DFT results

| Crystal | System | Theory | Remark | Result |
|---|---|---|---|---|
| antiparallel bilayer of WGe2N4 in AbBcBbA CbBaBbC stacking | registry given bottom first, anions in caps | HSE06-D3(BJ) on r²SCAN+rVV10 geometries | not checked against measurements; sensitive to the layer spacing, which this method didn't relax | stacking energy relative to AbBcBbA BaAcAaB 63.79 meV per unit cell |
| bilayer of WSiGeN4 (N-Si-N-W-N-Ge-N from the bottom) on WSiGeN4 (N-Ge-N-W-N-Si-N from the bottom) in AbBcBbA CbBaBbC stacking | registry given bottom first, anions in caps | rev-vdW-DF2 | not checked against measurements | stacking energy relative to AbBcBbA BaAcAaB 49.08 meV per unit cell; van der Waals gap (distance between facing atomic planes) 3.135 Å; interlayer shear mode frequency in the rigid-layer approximation 7.0 cm^-1; rigid-layer LBM frequency 23.8 cm^-1 |